Computed values

According to r2SCAN+D3(BJ), Ti substituting for Y in Y6MoO12 (R-3) (1 in 12) has a substitution energy of 1.45 eV.

At the HISS+SOC level, the (110) surface of CdSbSe2I (C2/m) (7.9 Å film) shows a theoretical direct band gap of 2.674 eV.

According to HLE17, Mg substituting for Ti in anatase TiO2 (I41/amd) (1 in 10) has a net μ$_{spin}$ per cell of 2 Bohr magnetons and a largest local magnetic moment (spin contribution) of 0.217 Bohr magnetons.

According to vdW-DF2, a (110) slab of beryllium thallium chloride (BeTlCl$_3$) (C2/m, monoclinic) (13.6 Å film) has a theoretical direct band gap of 4.268 eV.

According to rVV10, a neutral Se vacancy (site 2 of 2) in TiPt2S2Se4 (P-3m1) (36-atom cell, from the pure elements) has a defect formation energy of 1.64 eV.

At the SevenNet-0 (machine-learned potential) level, a neutral Al vacancy (7-fold site) in YPd4Al3 (R-3m) (32-atom cell, from the pure elements) shows a defect formation energy of 1.92 eV.

At the HSE06 level, a (100) slab of vanadium niobium oxide (VNbO$_4$) (Cmm2, orthorhombic) (9.9 Å film) shows an average DOS within approximately ±0.2 eV of the Fermi level of 0.125 states/eV per atom, a spin polarization near the Fermi level of 40.32 % and a largest local magnetic moment (spin contribution) of 1.668 Bohr magnetons.

At the HSE06 level, the (11-20) surface of Cs2PdTeO6 (P-3m1) (12.8 Å film) shows a mean nearest-neighbour (NN) spacing of 2.172 Å, a separation of the film's two opposite outermost atomic planes of 11.92 Å and a minimum atomic pair distance r$_{min}$ of 1.916 Å.

At the r2SCAN+D3(BJ) level, a neutral vacancy on the S sublattice (VS) (site 1 of 4) in tin platinum sulfide (SnPtS$_4$) (P$\bar{3}$m1, trigonal) (36-atom cell) shows an average outward displacement of the defect's nearest neighbors of 0.015 Å and a largest displacement of a host atom of 0.728 Å.

At the mTASK level, the (0001) surface of Mg2PtSn (P63/mmc) (12.6 Å film) (remark: doubtful) shows a work function φ of 1.48 eV.

At the r2SCAN+SOC level, Ta$_3$Au$_2$ intermetallic (I4/mmm, tetragonal) shows a mean atomic volume of 17.5 Å^3/atom.

At the r2SCAN level, a (010)-cut slab of iridium manganese telluride (Ir$_2$MnTe$_6$) (about 8 Å thick (on the ordered crystal's own axes), with Ru for the outermost Ir) shows a work function φ of 4.76 eV.

At the PBEsol level, LaZrCu intermetallic (Cmcm, orthorhombic) shows a B$_0$ of 57 GPa.

At the PET-MAD-S 1.6 (machine-learned potential) level, Pd6TeSe7 (Cm) (remark: doubtful: it includes the strain energy of another functional's geometry) shows a Pd$_3$Te$_4$–Pd$_3$Se$_4$ mixing energy (R$\bar{3}$m endmembers as reference) of 4.054 meV per atom.

At the HSE06 level, a (100) slab of titanium molybdenum carbide (Ti$_4$MoC$_4$) (I4/m, tetragonal) (13.5 Å film) shows a theoretical VBM–CBM gap of 0.00 eV.

According to HSE06, a neutral C-on-S antisite (next to 6 Sc) in YSc3C2S2 (P3m1) (32-atom cell) has a theoretical HOMO-LUMO energy gap ΔE$_{HL}$ of 0.000 eV.

According to r2SCAN, a (10$\bar{1}$0) slab of PtAgBi$_2$ intermetallic (P$\bar{3}$m1, trigonal) (3.8 Å film) has a mean nearest-neighbour (NN) spacing of 2.779 Å, a separation of the film's two opposite outermost atomic planes of 2.127 Å and a minimum atomic pair distance r$_{min}$ of 2.753 Å.

According to r2SCAN, a (0001) slab of PdAu$_3$ intermetallic (P6$_3$/mmc, hexagonal) (9.4 Å film) (remark: doubtful) has a work function φ of 5.22 eV.

According to r2SCAN+rVV10, a neutral vacancy on the Co sublattice (VCo) in Ru$_2$RhCoAl$_4$ intermetallic (R$\bar{3}$m, rhombohedral) (32-atom cell) has an average DOS within approximately ±0.4 eV of the Fermi level of 0.388 states/eV per atom.

According to PBEsol, a (11$\bar{2}$0) slab of ScCuIn intermetallic (P6$_3$/mmc, hexagonal) (4.5 Å film) has an average DOS within approximately ±0.2 eV of the Fermi level of 1.242 states/eV per atom.

According to HSE06, a (010) slab of mercury zinc selenide (HgZn$_2$Se$_3$) (Cc, monoclinic) (12.3 Å film) has a theoretical direct band gap of 1.935 eV.

At the r2SCAN+rVV10 level, Mn substituting for Mo (MnMo) (site 1 of 2) in Mo$_2$Ir$_3$Co$_3$ intermetallic (P$\bar{6}$m2, hexagonal) (1 in 6) shows an average DOS within approximately ±0.4 eV of the Fermi level of 0.789 states/eV per atom, a spin polarization near the Fermi level of -9.67 %, a net μ$_{spin}$ per cell of 13.43 Bohr magnetons and a largest local magnetic moment (spin contribution) of 3.241 Bohr magnetons.

At the PBEsol level, the Hf$_2$CN (100) surface (P4/nmm, tetragonal) (8.0 Å film) shows an average DOS within approximately ±0.2 eV of the Fermi level of 0.390 states/eV per atom.

At the HSE06 level, a neutral vacancy on the Al sublattice (VAl) (site 3 of 4) in CaMg$_3$Al$_8$ intermetallic (P3m1, trigonal) (36-atom cell, from the pure elements) (remark: doubtful: it includes the strain energy of another functional's geometry) shows a defect formation energy of 0.73 eV.

At the HSE06 level, strontium yttrium silver selenide (SrYAgSe$_3$) (P2$_1$/m, monoclinic) shows a theoretical direct band gap of 1.746 eV and a hole effective mass (harmonic mean over directions) of 0.588 m0.

According to r2SCAN, Fe substituting for Al in ScAlO3 perovskite (Pnma) (1 in 8) has a substitution energy of 4.61 eV.

According to r2SCAN, C substituting for P (CP) (4-fold site) in rubidium potassium gold phosphide (RbKAuP) (Amm2, orthorhombic) (1 in 8) has a theoretical maximum gap around the Fermi energy of 0.552 eV and a theoretical HOMO-LUMO energy gap ΔE$_{HL}$ of 0.552 eV.

According to LDA (VWN), a (110) slab of YPdAuIn intermetallic (F$\bar{4}$3m, cubic) (9.6 Å film) has an average DOS within approximately ±0.2 eV of the Fermi level of 0.611 states/eV per atom.

At the r2SCAN level, zirconium aluminum nitride (Zr$_3$AlN) (Cmcm, orthorhombic) shows an average DOS within approximately ±0.4 eV of the Fermi level of 0.547 states/eV per atom.

At the r2SCAN level, Ga substituting for B (GaB) in niobium ruthenium boride (Nb$_2$RuB$_2$) (P4/mnc, tetragonal) (1 in 16) shows a unit-cell edge length a of 5.942 Å, a length of lattice vector c of 6.854 Å, a mean dopant–nearest-neighbour distance of 2.124 Å and a ΔV/V (per-atom volumes) of 2.102 %.

According to r2SCAN, the Ge$_3$C (11$\bar{2}$0) surface (R$\bar{3}$m, rhombohedral) (3.6 Å film) has a specific surface energy of 0.64 J m⁻².

At the PBEsol level, nickel germanide (Ni$_5$Ge) (Cmme, orthorhombic) shows a longitudinal wave speed c$_L$ in a polycrystal of 5.878 km/s, an aggregate shear-wave velocity V$_S$ of 2.868 km/s and a Debye characteristic temperature from elastic data of 434.7 K.